According to DFT (r2SCAN), calcium nickel rhodium antimonide (Ca2Ni4RhSb3) (P-4m2) has a cell volume per atom of 18 Å^3/atom.

According to hybrid DFT (HSE06), cesium lithium rhodium fluoride (Cs2LiRh3F12) (R-3m) has a theoretical Eg^dir of 3.46 eV, a theoretical fundamental gap including spin–orbit effects of 3.31 eV and a theoretical minimum direct band gap with spin-orbit coupling of 3.31 eV.

According to DFT (r2SCAN), sodium platinum protactinium sulfide (NaPtPaS3) (Cmcm) has a me* of 11.00 m0.

At the r2SCAN+rVV10 level, indium zirconium selenide (In3ZrSe6) (P21/m) shows a plasma frequency of 1.04 eV, a root-mean-square Fermi velocity of 1.92 ×10⁵ m/s, an electrical resistivity times electron MFP of 127 ×10⁻¹⁶ Ω m², a minimum unscreened plasma frequency of 0.27 eV, a maximum plasma frequency of 1.75 eV and a ρλ along the most favorable axis of 50.3 ×10⁻¹⁶ Ω m².